Simulation summary

alpha-cristobalite SiO$_2$(101) with 4.9 surface Si-H sites/nm², reaction Si-H* + Ru(PhEt)(Et-chd) → Si-Ru(Et-chd)(PhEt·H)* (Ru(PhEt)(Et-chd) = (1-ethyl-1,4-cyclohexadiene)(ethylbenzene)ruthenium), cell footprint 1.63 nm²; rev-vdW-DF2//r2SCAN+rVV10 (remark: not checked against measurements; the path runs on past a lower product); reaction energy from the separated reactants to the adsorbed products, with the surface annealed 0.63 eV
a-HfO$_2$ slab with 6.7 surface OH per nm², tetrakis(dimethylamido)hafnium adsorbed on a full inhibitor layer of imidazole (bound by imidazole + OH* → C3H3N2* + H2O; 3.3 per nm²), less one molecule per cell,, lateral cell area 1.19 nm², under 10 Pa of gas; transition-state theory on HSE06-D3(BJ)//r2SCAN+rVV10 (remark: not checked against measurements; a better pose may have been missed; one patch of a glass that a learned potential made; with estimated vibrations); log10 of the equilibrium fractional coverage by the intact molecule at 250 °C, ignoring reactions -1.8
bare TiN(100), reaction [C2H5O]* + Mo(CO)6 → [C2H5O]Mo(CO)5* + CO at a full inhibitor layer of ethanol (bound by EtOH → C2H5O* + ½ H2; 6.7 per nm²), 1.78 nm² cell; optB88-vdW//r2SCAN+rVV10 (remark: not checked against measurements; from a constrained structure, not a true saddle; its electronic state is in doubt); activation energy E$_a$ referenced to the adsorbed state 4.41 eV
hydroxylated monoclinic ZrO$_2$ ($\bar{1}$11) surface with a bridging OH density of 4.5 nm⁻², reaction [C5H7O2]* + Zr(NMe2)4 → NMe2* + [C5H7O2]Zr(NMe2)3* (Zr(NMe2)4 = tetrakis(dimethylamido)zirconium) at a full inhibitor layer of acetylacetone (enol) (bound by Hacac + OH* → C5H7O2* + H2O; 3.0 per nm²), cell footprint 1.33 nm²; ωB97M-V//r2SCAN+rVV10 (remark: not checked against measurements; other bonds change too); ΔE, separated reactants → adsorbed products 1.55 eV